Q: What does PBE0-D3(BJ) give for the gas-phase reaction GaCl2(OMe) → GaCl2 + OMe?
A: The Ga-O distance to the leaving ligand in the reactant is 1.749 Å, the total Wiberg-Mayer bond order to the leaving ligand is 0.87, the relaxed force constant of the bond that breaks is 413 N/m, the Bader charge on the leaving ligand in the reactant is -0.59 e and the electronic dissociation energy to unrelaxed fragments is 356 kJ/mol.

Task: estimate the PBE0-D3(BJ) result for the gas-phase reaction Ga(NMe2)(OH)2 → Ga(NMe2)(OH) + OH.
Answer: Ga-O distance to the leaving ligand in the reactant 1.777 Å, total Wiberg-Mayer bond order to the leaving ligand 0.84, relaxed force constant of the bond that breaks 370 N/m, Bader charge on the leaving ligand in the reactant -0.65 e and electronic dissociation energy to unrelaxed fragments 428 kJ/mol